Calculated properties

* Na16Ba6N (Im-3m): r²SCAN mean Bader charge on sodium atoms 0.12 e, mean Bader charge on barium atoms 0.56 e, mean Bader charge on nitrogen atoms -1.91 e
* La3NiZn (C2/m): r²SCAN mean Bader charge on lanthanum atoms 0.88 e, mean Bader charge on nickel atoms -1.42 e, mean Bader charge on zinc atoms -1.21 e
* hexagonal Sn2Sr (P6_3mc): r²SCAN mean Bader charge on strontium atoms 1.38 e, mean Bader charge on tin atoms -0.69 e
* rhombohedral Sr4N2IF (R-3m): r²SCAN mean Bader charge on strontium atoms 1.44 e, mean Bader charge on nitrogen atoms -2.01 e, mean Bader charge on iodine atoms -0.81 e, mean Bader charge on fluorine atoms -0.91 e
* rhombohedral Bi6SbO12 (R-3): r²SCAN mean Bader charge on bismuth atoms 1.99 e, mean Bader charge on antimony atoms 3.05 e, mean Bader charge on oxygen atoms -1.25 e
* rhombohedral Cu9ZrSc2 (R-3m): r²SCAN mean Bader charge on scandium atoms 1.53 e, mean Bader charge on zirconium atoms 1.59 e, mean Bader charge on copper atoms -0.52 e
* tetragonal Ni3La2As4 (P-4m2): r²SCAN mean Bader charge on lanthanum atoms 1.57 e, mean Bader charge on nickel atoms -0.11 e, mean Bader charge on arsenic atoms -0.71 e
* tetragonal CuPdCe2Sb4 (P-4m2): r2SCAN+rVV10 mean Bader charge on cerium atoms 1.48 e, mean Bader charge on palladium atoms -0.66 e, mean Bader charge on copper atoms -0.06 e, mean Bader charge on antimony atoms -0.56 e
* monoclinic ZnFeLa3 (C2/m): r²SCAN mean Bader charge on lanthanum atoms 0.77 e, mean Bader charge on iron atoms -1.04 e, mean Bader charge on zinc atoms -1.27 e
* trigonal RuKIO6 (P312): r²SCAN mean Bader charge on potassium atoms 0.91 e, mean Bader charge on ruthenium atoms 1.93 e, mean Bader charge on iodine atoms 3.40 e, mean Bader charge on oxygen atoms -1.04 e
* BaSrAu2As2 (P-3m1): r2SCAN+rVV10 mean Bader charge on barium atoms 1.36 e, mean Bader charge on strontium atoms 1.47 e, mean Bader charge on gold atoms -0.67 e, mean Bader charge on arsenic atoms -0.75 e
* monoclinic VMn2Sr3O9 (P2/c): r2SCAN+U mean Bader charge on strontium atoms 1.63 e, mean Bader charge on manganese atoms 1.93 e, mean Bader charge on vanadium atoms 2.36 e, mean Bader charge on oxygen atoms -1.23 e
* triclinic C12H9ClN2O (P-1): r2SCAN+rVV10 mean Bader charge on carbon atoms 0.25 e, mean Bader charge on hydrogen atoms 0.13 e, mean Bader charge on oxygen atoms -1.23 e, mean Bader charge on nitrogen atoms -1.32 e, mean Bader charge on chlorine atoms -0.28 e
* orthorhombic Am2PN4 (Pnma): r²SCAN mean Bader charge on americium atoms 1.94 e, mean Bader charge on phosphorus atoms 3.57 e, mean Bader charge on nitrogen atoms -1.86 e
* cubic CrTlBr3 (Pm-3m): r2SCAN+U+rVV10 mean Bader charge on thallium atoms 0.76 e, mean Bader charge on chromium atoms 1.26 e, mean Bader charge on bromine atoms -0.67 e
* triclinic Bi2O9S2 (P-1): r²SCAN mean Bader charge on bismuth atoms 2.14 e, mean Bader charge on sulfur atoms 4.07 e, mean Bader charge on oxygen atoms -1.38 e
* FeNi3Pd4 (C2/m): r²SCAN mean Bader charge on iron atoms 0.76 e, mean Bader charge on nickel atoms 0.22 e, mean Bader charge on palladium atoms -0.35 e
* monoclinic AgCeCsSe3 (P2_1/m): r2SCAN+rVV10 mean Bader charge on cesium atoms 0.80 e, mean Bader charge on silver atoms 0.22 e, mean Bader charge on cerium atoms 1.83 e, mean Bader charge on selenium atoms -0.95 e
* trigonal NpCuAgCl6 (P-31c): r2SCAN+U+rVV10 mean Bader charge on silver atoms 0.68 e, mean Bader charge on copper atoms 0.70 e, mean Bader charge on neptunium atoms 2.30 e, mean Bader charge on chlorine atoms -0.61 e
* monoclinic Al3YO6 (C2/c): r²SCAN mean Bader charge on yttrium atoms 2.28 e, mean Bader charge on aluminum atoms 2.57 e, mean Bader charge on oxygen atoms -1.66 e
* orthorhombic AlAu5Pd6 (Immm): r²SCAN mean Bader charge on palladium atoms -0.20 e, mean Bader charge on gold atoms -0.14 e, mean Bader charge on aluminum atoms 1.88 e
* orthorhombic Y3CmV4O16 (C222): r²SCAN mean Bader charge on yttrium atoms 2.32 e, ⟨q_Bader⟩(Cm) 2.23 e, mean Bader charge on vanadium atoms 2.27 e, mean Bader charge on oxygen atoms -1.14 e
* tetragonal AgCoY2C (P4/mmm): r²SCAN mean Bader charge on yttrium atoms 1.70 e, mean Bader charge on cobalt atoms -0.27 e, mean Bader charge on silver atoms -1.42 e, mean Bader charge on carbon atoms -1.71 e
* rhombohedral SnFe2MgO6 (R3): r2SCAN+U mean Bader charge on magnesium atoms 1.76 e, mean Bader charge on iron atoms 1.91 e, mean Bader charge on tin atoms 2.54 e, mean Bader charge on oxygen atoms -1.35 e